Calculated properties

DFT (PBEsol) run on 3-atom Au cluster on the Cu(100) surface, most stable cluster geometry obtained, surface reaction not included (remark: the same calculation in r2SCAN+rVV10 missed its lab check) finished: −E_form per atom of the adsorbed cluster, relative to isolated adatoms (positive = stable) = 0.15 eV, detachment energy of one atom to an isolated adatom = 0.27 eV, E/atom above the bulk metal = -0.07 eV, binding energy per atom relative to free atoms (positive = bound) = 3.80 eV
r2SCAN+rVV10 run on 4-atom Rh cluster on bare distorted cubic TaN(100), most stable cluster geometry obtained, surface reaction not included (remark: this method missed its lab check; the slab's magnetism may be an artefact; a soft, vacancy-free slab, unlike the real crystal) finished: −E_form per atom of the adsorbed cluster, relative to isolated adatoms (positive = stable) = 0.34 eV, detachment energy of one atom to an isolated adatom = 0.83 eV, E/atom above the bulk metal = 0.97 eV, binding energy per atom relative to free atoms (positive = bound) = 4.82 eV, energy cost of dividing into two surface-bound clusters with 2 and 2 atoms = 0.75 eV
DFT (PBEsol) run on W_4 cluster on monolayer MoS₂, most stable cluster geometry obtained, surface reaction not included (remark: the same calculation in r2SCAN+rVV10 missed its lab check; rests on an intact structure that is metastable against reacting with the surface) finished: −E_form per atom of the adsorbed cluster, relative to isolated adatoms (positive = stable) = 3.04 eV, detachment energy of one atom to an isolated adatom = 5.32 eV, E/atom above the bulk metal = 3.55 eV, binding energy per atom relative to free atoms (positive = bound) = 5.59 eV
HSE06+D3(BJ)//r2SCAN+rVV10 run on Cu_2 cluster on OH/H-terminated Si(100)-(2×1) (one OH and one H per dimer, all OH on the same side of the dimer row), most stable cluster geometry obtained, surface reaction not included (remark: the same calculation in r2SCAN+rVV10 missed its lab check; an atom lies within the surface; includes the cost of raising sunken adatoms to the surface) finished: −E_form per atom of the adsorbed cluster, relative to isolated adatoms (positive = stable) = 0.30 eV, detachment energy of one atom to an isolated adatom = 0.60 eV
rev-vdW-DF2 run on Cu_3 on a bare (110)-oriented rutile TiO₂ substrate, most stable cluster geometry obtained, surface reaction not included (remark: the same calculation in r2SCAN+rVV10 missed its lab check; depends on the slab's thickness) finished: −E_form per atom of the adsorbed cluster, relative to isolated adatoms (positive = stable) = 0.47 eV, detachment energy of one atom to an isolated adatom = 0.65 eV, E/atom above the bulk metal = 1.30 eV, binding energy per atom relative to free atoms (positive = bound) = 2.29 eV
RPBE run on adsorbed Mo cluster of size n = 2 on Mo(110), most stable cluster geometry obtained, surface reaction not included (remark: the same calculation in r2SCAN+rVV10 missed its lab check) finished: −E_form per atom of the adsorbed cluster, relative to isolated adatoms (positive = stable) = 0.18 eV, detachment energy of one atom to an isolated adatom = 0.36 eV, E/atom above the bulk metal = 0.76 eV, binding energy per atom relative to free atoms (positive = bound) = 4.89 eV
rev-vdW-DF2 run on Ir_2 on hydroxylated α-Al₂O₃(0001) (15.3 bridging OH nm⁻²), most stable cluster geometry obtained, surface reaction not included (remark: the same calculation in r2SCAN+rVV10 missed its lab check) finished: −E_form per atom of the adsorbed cluster, relative to isolated adatoms (positive = stable) = 1.71 eV, detachment energy of one atom to an isolated adatom = 3.42 eV, E/atom above the bulk metal = 4.42 eV, binding energy per atom relative to free atoms (positive = bound) = 3.29 eV
DFT (PBEsol) run on Sn_5 cluster on monolayer WSe₂, most stable cluster geometry obtained, surface reaction not included (remark: the same calculation in r2SCAN+rVV10 missed its lab check; a cluster changed between flat and heaped in this method) finished: −E_form per atom of the adsorbed cluster, relative to isolated adatoms (positive = stable) = 1.82 eV, detachment energy of one atom to an isolated adatom = 2.50 eV, energy cost of dividing into two surface-bound clusters with 3 and 2 atoms = 3.08 eV
HSE06+D3(BJ)//r2SCAN+rVV10 run on Pd_6 on clean AlN(101̄0), most stable cluster geometry obtained, surface reaction not included (remark: the same calculation in r2SCAN+rVV10 missed its lab check; a larger cell may hold a lower, longer shape) finished: −E_form per atom of the adsorbed cluster, relative to isolated adatoms (positive = stable) = 0.35 eV, binding energy per atom relative to free atoms (positive = bound) = 3.08 eV, energy cost of dividing into two surface-bound clusters with 4 and 2 atoms = 0.80 eV
RPBE run on Mo_2 adsorbed on pristine CoSi₂(111) with an outermost Si-Co-Si trilayer, most stable cluster geometry obtained, surface reaction not included (remark: the same calculation in r2SCAN+rVV10 missed its lab check; the flat form isn't level) finished: −E_form per atom of the adsorbed cluster, relative to isolated adatoms (positive = stable) = -0.86 eV, detachment energy of one atom to an isolated adatom = -1.73 eV, E/atom above the bulk metal = 1.03 eV, binding energy per atom relative to free atoms (positive = bound) = 4.63 eV
r2SCAN+rVV10 run on W_4 on the (101) surface of α-cristobalite SiO₂ bearing 4.9 Cl atoms per nm², most stable cluster geometry obtained, surface reaction not included (remark: this method missed its lab check; may include a change of the surface itself; rests on an intact structure that is metastable against reacting with the surface) finished: −E_form per atom of the adsorbed cluster, relative to isolated adatoms (positive = stable) = 3.50 eV, detachment energy of one atom to an isolated adatom = 5.92 eV, E/atom above the bulk metal = 4.52 eV, binding energy per atom relative to free atoms (positive = bound) = 3.83 eV, energy cost of dividing into two surface-bound clusters with 2 and 2 atoms = 6.42 eV
r2SCAN+rVV10 run on 5-atom Cu cluster on the Ag(111) surface, most stable cluster geometry obtained, surface reaction not included (remark: this method missed its lab check) finished: −E_form per atom of the adsorbed cluster, relative to isolated adatoms (positive = stable) = 0.47 eV, detachment energy of one atom to an isolated adatom = 0.71 eV, E/atom above the bulk metal = 0.92 eV, binding energy per atom relative to free atoms (positive = bound) = 3.22 eV, energy cost of dividing into two surface-bound clusters with 3 and 2 atoms = 1.19 eV
DFT (PBEsol) run on adsorbed Al cluster of size n = 5 on Al(111), most stable cluster geometry obtained, surface reaction not included (remark: the same calculation in r2SCAN+rVV10 missed its lab check) finished: −E_form per atom of the adsorbed cluster, relative to isolated adatoms (positive = stable) = 0.46 eV, detachment energy of one atom to an isolated adatom = 0.66 eV, E/atom above the bulk metal = 0.37 eV, binding energy per atom relative to free atoms (positive = bound) = 3.44 eV, energy cost of dividing into two surface-bound clusters with 3 and 2 atoms = 0.88 eV
RPBE run on Ni_4 cluster adsorbed on bare tetragonal W₂N(001) adopting the β-Mo₂N structure, most stable cluster geometry obtained, surface reaction not included (remark: the same calculation in r2SCAN+rVV10 missed its lab check; rests on an intact structure that is metastable against reacting with the surface; the surface is metastable, as it has a lower form) finished: −E_form per atom of the adsorbed cluster, relative to isolated adatoms (positive = stable) = -0.03 eV, detachment energy of one atom to an isolated adatom = -0.09 eV, E/atom above the bulk metal = 0.25 eV, binding energy per atom relative to free atoms (positive = bound) = 3.88 eV, energy cost of dividing into two surface-bound clusters with 2 and 2 atoms = 0.93 eV
rev-vdW-DF2 run on In_2 on clean GaN(101̄0), most stable cluster geometry obtained, surface reaction not included (remark: the same calculation in r2SCAN+rVV10 missed its lab check) finished: −E_form per atom of the adsorbed cluster, relative to isolated adatoms (positive = stable) = 0.07 eV, detachment energy of one atom to an isolated adatom = 0.15 eV, binding energy per atom relative to free atoms (positive = bound) = 2.22 eV
DFT (PBEsol) run on Au_3 on clean MgO(100), most stable cluster geometry obtained, surface reaction not included (remark: the same calculation in r2SCAN+rVV10 missed its lab check) finished: −E_form per atom of the adsorbed cluster, relative to isolated adatoms (positive = stable) = 0.95 eV, detachment energy of one atom to an isolated adatom = 0.79 eV, E/atom above the bulk metal = 1.61 eV, binding energy per atom relative to free atoms (positive = bound) = 2.12 eV